Computed values

Ti$_{6}$O (P$\bar{3}$1m) was studied in r2SCAN, where its formation enthalpy equals -0.9 eV per atom.
In$_{3}$GaAl$_{2}$P$_{6}$ (Pmm2) was studied in mBEEF (remark: doubtful: it includes the strain energy of another functional's geometry), where its formation enthalpy equals -0.5 eV per atom.
BaCaAgAuBi$_{2}$ (C2/m) was studied in r2SCAN (remark: doubtful: it includes the strain energy of another functional's geometry), where its formation enthalpy equals -0.8 eV per atom.
Within MACE-MPA-0 (machine-learned potential), K$_{2}$NaAuO (P4/mmm) is found to have a formation enthalpy of -0.8 eV per atom.
Nb$_{4}$Co$_{3}$Ir (I4/mmm) was studied in MACE-MPA-0 (machine-learned potential), where its formation enthalpy equals -0.2 eV per atom.
Within PET-OMat-S (machine-learned potential), NbPtGa (F$\bar{4}$3m) is found to have a formation enthalpy of -0.6 eV per atom.
Within PET-MAD-S 1.6 (machine-learned potential), ordered Sn$_{0.5}$Si$_{2.5}$P$_{4}$ (Pm) (remark: doubtful: the cells may differ in a second way, such as a distortion that only some of them made, so their differences needn't come from the stated change) is found to have a formation enthalpy of -0.1 eV per atom.
BaPt$_{3}$Ag$_{2}$ (P6/mmm) was studied in OFR2, where its formation enthalpy equals -0.4 eV per atom.
Within HSE06, ordered Ba$_{0.5}$Sr$_{0.25}$Ca$_{0.25}$Se (Cmmm) is found to have a formation enthalpy of -2.2 eV per atom.
Sr$_{2}$Li$_{2}$HfSe$_{5}$ (C2/m) was studied in r2SCAN, where its formation enthalpy equals -1.8 eV per atom.
Within PBEsol+D3(BJ), LiBaAlBi2 (I-4m2) (remark: doubtful: it includes the strain energy of another functional's geometry) is found to have a formation enthalpy of -0.6 eV per atom.
ordered Ba$_{0.75}$Sr$_{0.25}$Mg (Im$\bar{3}$m) was studied in vdW-DF3-opt2, where its formation enthalpy equals -0.1 eV per atom.